With DFT (r2SCAN), we obtain for amorphous (SiO2)0.77(Y2O3)0.149(TiO2)0.08 (remark: a learned potential made the glass) an energy of formation of -3.138 eV/atom.

With DFT (r2SCAN), we obtain for amorphous (SiO2)0.718(La2O3)0.173(Al2O3)0.109 (remark: a learned potential made the glass) an energy of formation of -3.176 eV/atom.

With DFT (r2SCAN), we obtain for amorphous Si0.7Al0.3O1.415N0.29 (remark: a learned potential made the glass) an energy of formation of -2.569 eV/atom.

With DFT (r2SCAN), we obtain for amorphous (SiO2)0.658(Ta2O5)0.302(Al2O3)0.04 (remark: a learned potential made the glass) an energy of formation of -2.935 eV/atom.

With r2SCAN+D3, we obtain for amorphous Si12As22Te52.8Se13.2 (remark: a learned potential made the glass) an energy of formation of 0.017 eV/atom.

With DFT (r2SCAN), we obtain for amorphous (SiO2)0.579(MgO)0.328(Sc2O3)0.093 (remark: a learned potential made the glass) an energy of formation of -3.051 eV/atom.